Simulation summary

[r2SCAN] N_O defect in melt-quenched amorphous InGaZnO4 (quench rate: 270 K/ps), at an O site with original Zn–O bonds of 1.87 and 1.98 Å and In–O bonds of 2.08 and 2.22 Å (remark: a learned potential made the glass; not checked against measurements, and a related check on crystals missed; a single hole may be bound too weakly; one site in one model; includes a lasting rearrangement of the glass): trap depth Ec − Et (+1/0) = 0.29 eV, trap level Et − Ev (+1/0) = 0.95 eV